compound	space group	case	theory	result
rhombohedral ordered Mg$_{0.5}$Cd$_{0.5}$O	R$\bar{3}$m	evaluated at temperature T = 600 K	r2SCAN	phononic part of the thermal conductivity for heat flow along the crystallographic a axis 4.3 W/m-K; κ$_{ph}$ ∥ b 4.3 W/m-K; κ$_{lat}$ (c axis) 3.7 W/m-K
BeBr2	Ibam	at 300 K	r2SCAN+rVV10	phononic part of the thermal conductivity for heat flow along the crystallographic a axis 0.66 W/m-K; κ$_{ph}$ ∥ b 0.59 W/m-K; κ$_{lat}$ (c axis) 6.8 W/m-K
trigonal AgRuTeO$_6$	P$\bar{3}$1c	evaluated at temperature T = 300 K	r2SCAN	κ$_L$ 5.8 W/m-K; isotopically pure lattice thermal conductivity 5.8 W/m-K; κ$_{lat}$ (grain size 100 nm) 4.4 W/m-K; lattice component of thermal diffusivity 2.4 mm²/s; volumetric heat capacity at constant volume 2.42 MJ/(m³ K); heat-capacity-weighted relative anharmonic linewidth (% of phonon frequency) 1.5
triclinic V$_9$S$_8$	P1	evaluated at temperature T = 600 K	r2SCAN	phononic part of the thermal conductivity for heat flow along the crystallographic a axis 4.4 W/m-K; κ$_{ph}$ ∥ b 3.2 W/m-K; κ$_{lat}$ (c axis) 4.4 W/m-K